Calculated properties

When the (V_O–La_Zr) defect complex in monoclinic O2Zr (most stable configuration of each charge state) is calculated with DD-r2SCAN (remark: not checked against measurements), the relaxation volume ΔV_rel of the +1 charge state, Fermi energy at the valence band edge is 7.3 Å^3, the trace of the relaxation volume tensor for q = +1, E_F at the CBM is 7.6 Å^3, the formation energy shift per percent of tensile biaxial (001) strain, q = +1, at E_F = E_V is -105 meV/% and the rate of change of formation energy with axial tensile strain, stress applied along [100] only, charge +1, electron chemical potential at the valence band maximum is 2 meV/%.
When F on C's site next to Ti on Si's site in 4H-SiC (P63mc) (in its lowest form at each charge) is calculated with DFT-HSE06 (remark: not checked against measurements), the relaxation volume ΔV_rel of the +3 charge state, Fermi energy at the valence band edge is 7.9 Å^3, the trace of the relaxation volume tensor for q = +3, E_F at the CBM is 9.0 Å^3, the formation energy shift per percent of tensile biaxial (001) strain, q = +3, at E_F = E_V is -343 meV/%, the minimum ∂E_form/∂ε over orientations, uniaxial tension along [100] with lateral relaxation, charge state +3, Fermi level at E_v is -145 meV/% and the formation energy change per unit tensile strain under [100] uniaxial stress, highest value over orientations, q = +3, E_F at the valence band maximum is -120 meV/%.